DFT results

formula, space group, functional, volume [Å³ per atom]
KRb3Bi8, P-4m2, PET-MAD-S 1.6 (machine-learned potential), 36.9
RbCsH₄P₂O₈, Pm, AM05, 14.0